Formula	Case	Method	Remark	Result
amorphous HfO2 with 6.7 OH per nm²	tetraisopropoxohafnium adsorbed on a full inhibitor layer of aniline (bound by aniline + OH* → C6H6N* + H2O; 4.2 per nm²), 1.19 nm² cell	HSE06-D3(BJ)//r²SCAN+rVV10	not checked against measurements; crowded by its periodic images; one patch of a glass that a learned potential made	molecular adsorption energy (negative if bound) -1.05 eV
bare TiN(100)	reaction MoO2Cl2 → MoO2Cl* + Cl* at a full inhibitor layer of iodoethane (bound by EtI → C2H5* + I*; 1.7 per nm²), less one molecule per cell,, 1.78 nm² cell, gas at 10 Pa	transition-state theory on r²SCAN+rVV10	not checked against measurements; an unconfirmed saddle; its electronic state is in doubt; with estimated vibrations	Arrhenius activation energy of the reaction from the adsorbed state (400 °C) 1.33 eV; log10 of the prefactor of the reaction from the adsorbed state in s⁻¹ (400 °C) 13.2; log10 of the rate constant of the reaction from the adsorbed state in s⁻¹ (400 °C) 3.3; log10 of the reverse rate constant in s⁻¹ (400 °C) 10.2; log10 of the forward rate per site in s⁻¹, ignoring the reverse reaction (400 °C) 3.2
bare tungsten(110)	reaction Mo(CO)6 → Mo(CO)5* + CO* at a full inhibitor layer of trimethoxy(phenyl)silane (bound by SiPh(OMe)3 → SiC9H13O3* + ½ H2; 1.3 per nm²), less one molecule per cell,, 1.48 nm² slab cell, gas phase at 10 Pa	transition-state theory on r²SCAN+rVV10	not checked against measurements; an upper limit; with estimated vibrations	log10 of the reaction probability per collision (250 °C) 0.0
bare copper(111)	reaction Ru(tmm)(CO)3 → Ru(tmm)(CO)2* + CO* (Ru(tmm)(CO)3 = tricarbonyl(trimethylenemethane)ruthenium) at a full inhibitor layer of butanethiol (bound by BuSH → C4H9S* + ½ H2; 6.1 per nm²), 1.48 nm² slab cell, gas phase at 10 Pa	transition-state theory on optB88-vdW//r²SCAN+rVV10	not checked against measurements; a structure isn't fully relaxed; a surface atom is drawn up, over an unknown barrier; from a constrained structure, not a true saddle; the inhibitors move aside, over an unknown barrier; with estimated vibrations	log10 of the rate constant of the reaction from the adsorbed state in s⁻¹ (250 °C) -24.0; log10 of the reaction probability per collision (250 °C) -38.4
amorphous SiO$_2$ with 4.1 Si-CH$_3$ groups/nm²	tetrakis(ethylmethylamido)hafnium adsorbed, 1.45 nm² supercell	transition-state theory on r²SCAN+rVV10	not checked against measurements; one patch of a glass that a learned potential made; the slab may have a lower form	Arrhenius activation energy of molecular desorption (250 °C) 0.74 eV; log10 of the prefactor of molecular desorption in s⁻¹ (250 °C) 19.2; log10 of the rate constant of molecular desorption in s⁻¹ (150 °C) 10.4; log10 of the rate constant of molecular desorption in s⁻¹ (250 °C) 12.1
a-Si$_3$N$_4$ with 4.3 NH$_2$/nm² and 4.3 NH/nm²	tricarbonyl(trimethylenemethane)ruthenium adsorbed on a full inhibitor layer of octylphosphonic acid (bound by OctPO3H2 + NH2* → PC8H18O3* + NH3; 4.3 per nm²), less one molecule per cell,, 1.16 nm² supercell	optB88-vdW//r²SCAN+rVV10	not checked against measurements; energies may be too low, as the slab itself rearranged; one patch of a glass that a learned potential made; the reference layer relaxed to a lower form; the slab has a lower form	molecular adsorption energy (negative if bound) -0.94 eV
bare ruthenium(0001)	dimethylbis(methylcyclopentadienyl)hafnium adsorbed on a full inhibitor layer of butanethiol (bound by BuSH → C4H9S* + ½ H2; 5.7 per nm²), less one molecule per cell,, 1.57 nm² supercell	transition-state theory on rev-vdW-DF2//r²SCAN+rVV10	not checked against measurements; with estimated vibrations	log10 of the rate constant of molecular desorption in s⁻¹ (150 °C) 12.2
amorphous MoO3 with 4.1 OH per nm² (a model of molybdenum's native oxide), carrying the product of O-H* + Ru(EtCp)2 → O-Ru(EtCp)* + EtCpH	reaction Ru(EtCp)* + H2 → RuH(EtCp)* + H* (with that H on an atom that held the fragment), 1.46 nm² slab cell, gas phase at 10 Pa	transition-state theory on optB88-vdW//r²SCAN+rVV10	not checked against measurements; from a constrained structure, not a true saddle; one patch of a glass that a learned potential made; the reference surface relaxed to a lower form; with estimated vibrations	Arrhenius activation energy of the reaction from the adsorbed state (250 °C) 0.87 eV; log10 of the rate constant of the reaction from the adsorbed state in s⁻¹ (250 °C) 2.6; log10 of the reverse rate constant in s⁻¹ (250 °C) 7.6; log10 of the forward rate per site in s⁻¹, ignoring the reverse reaction (250 °C) -4.4